crystal	symmetry	case	functional	remark	result
PH2* on Si-terminated CoSi2(111)	-	-	rev-vdW-DF2	-	net charge of the adsorbed species by Bader analysis -0.35 e; adsorbate-induced work function change, one adsorbate per 1.12 nm² -0.49 eV; largest harmonic frequency of the adsorbed species 2344 cm-1
cyclo[CH(SiCl2)CHCHCHCH]* → C5H5* + SiCl2* on the Si-terminated IrSi(011) surface (b < a < c)	-	-	r2SCAN+rVV10//rev-vdW-DF2	not checked against measurements	reaction energy with each species adsorbed separately 0.39 eV
the gas-phase reaction Sc(NHMe)3 → Sc(NHMe)2 + NHMe	-	-	ωB97M(2)//PBE0-D3(BJ)	not checked against measurements	bond dissociation energy at 298 K (as an enthalpy) 384.8 kJ mol⁻¹
the gas-phase dissociative ionization e⁻ + GaCl2(OSiH3) → GaCl2⁺ + SiH3O + 2 e⁻	-	-	r2SCAN-D4//ωB97X-D3(BJ)	not checked against measurements	thermochemical threshold Eth(0 K) 12.44 eV
NbN	Fm-3m	in shear on (001) along [110], other stresses relaxed	DFT (r2SCAN)	in r2SCAN the structure is unstable, or nearly so, even before it's strained	strain along the plane normal under 17.5% shear 0.3 %; strain along the plane normal under 21% shear 0.3 %; strain along the plane normal under 24.5% shear 0.4 %; strain along the plane normal under 28% shear 0.4 %; strain along the plane normal under 31.5% shear 0.5 %; strain along the plane normal under 35% shear 0.9 %
Ti(N(CH3)2)2Cl2 adsorbed on Si-terminated C54-TiSi2(111) precovered with 17.6 Si per nm²	-	1.36 nm² cell	RPBE//rev-vdW-DF2	the same calculation in rev-vdW-DF2 missed its lab check on clean surfaces; the surface itself rearranges; the layer rearranges into a lower form than its reference; the layer has a lower arrangement that the search missed; the search may have missed a lower arrangement of the layer; it binds differently on the clean surface	ΔE_ads relative to the clean surface (positive = weaker adsorption) 0.28 eV
elemental silicon	-	(Ga_Si–C_i) defect complex, charge 0, C2v symmetry, atom: the defect's C, with 2 Si and 1 Ga as neighbours	DFT (r2SCAN)	-	single-atom spring constant k_max along the stiffest direction with all other atoms clamped 33.1 eV/Å²; self-force constant along the middle principal axis with the rest of the lattice frozen 17.3 eV/Å²; on-site force constant along the softest direction (all other atoms fixed) 3.25 eV/Å²
InGaZnO4 (amorphous, low density, 5.53 g/cm³)	-	In atom (bonded to 6 O; 3.85 Å from the defect) at an O vacancy holding two H (charge 0; as two H on metals; the missing O was bonded to 1 In, 1 Ga and 1 Zn; nearest metals Zn at 2.6 Å, In at 2.6 Å, Ga at 2.7 Å, Zn at 2.9 Å and Zn at 3.2 Å)	HSE06 on r2SCAN geometries	such values missed their lab check, which had only other elements; a learned potential made the glass	nuclear quadrupole interaction constant C_Q(¹¹⁵In) -231 MHz